near-interface C dangling bond backed by three Si, SiO$_{2}$ on the polar faces of 4H-SiC, model 4, 0.9 Å into the 4H-SiC from interface 2, the C face, (000-1), of 4H-SiC against SiO2
functional: DFT-HSE06
remark: one site in one model; this method failed its lab check
position of the 0/-1 charge transition level relative to the valence-band maximum of 4H-SiC: 1.70 eV

O vacancy near the (0001)-oriented 4H-SiC/Al$_{2}$O$_{3}$ interface, 0.8 Å into the amorphous Al2O3 from interface 1, the Si face, (0001), of 4H-SiC against Al2O3
functional: DFT-HSE06
remark: one site in one model; includes a wider rearrangement of the stack; a lower structure may be missing; this method missed its lab check
position of the +2/0 charge transition level relative to the valence-band maximum of 4H-SiC: 1.13 eV